* α-cristobalite SiO2(101) with 4.9 single silanols per nm², band of the O-H stretch of hydrogen-bonded OH bonded to Si (the higher in wavenumber of 2 such; one mode per cell) at the reacting site after the step Hf-O-H* + GaMe3 → Hf-O-GaMe2* + CH4 (earlier: HfCl4 binds at O-H and loses Cl as HCl, then H2O replaces the grafted group's Cl with OH, releasing HCl (three times)), 1.6 nm² cell: rev-vdW-DF2 (remark: such values missed their lab check in r2SCAN+rVV10; the product may have lower forms) harmonic wavenumber 3292 cm-1
* (110)-oriented silicon with hydrogen surface termination outside the reaction site, band of the umbrella of SiH3 bonded to Si (mixed with the umbrella of SiH3 bonded to Ge; one mode per cell) at the reacting site after the step Si2H6(g) → SiH3* + SiH3* (at two bonded surface atoms (bare Si and bare Ge)), cell covering 1.3 square nanometres: PBEsol (remark: the product may have lower forms) harmonic wavenumber 816 cm-1
* amorphous HfO$_{2}$ surface model (OH coverage = 6.7 nm⁻²), band of the Hf-O stretch of OH bonded to two Hf (one mode per cell) at the reacting site after the step O-H* + MoO2Cl2 → O-MoO2Cl* + HCl, cell covering 1.2 square nanometres: PBEsol (remark: such values missed their lab check in r2SCAN+rVV10; one small patch, and a learned potential made the glass; the product may have lower forms; less sure, as it couples to atoms that were held) harmonic wavenumber 519 cm-1
* (0001) face of beta-Si$_{3}$N$_{4}$ carrying 6.0 NH$_{2}$ sites and 6.0 NH sites per nm², band of the wag of BH2 bonded to B and N (mixed with the twist of BH2 bonded to B and N; the higher in wavenumber of 2 such; one mode per cell) at the reacting site after the step N-H* + B2H6 → N-B2H5* + H2, cell covering 1.5 square nanometres: rev-vdW-DF2 (remark: such values missed their lab check in r2SCAN+rVV10; the product may have lower forms) harmonic wavenumber 1063 cm-1